DFT results

DFT (PBEsol) gives Fe$_{3}$Pt$_{2}$Pd$_{3}$Ag$_{4}$ [P2/m] (in the Fe$_{3}$Pt$_{2}$Pd$_{3}$Ni$_{4}$ lattice) a density of states within about 0.4 eV of the Fermi level of 0.876 states/eV per atom, a spin polarisation near the Fermi level of -65.00 % and a largest spin moment on one atom of 2.921 μB.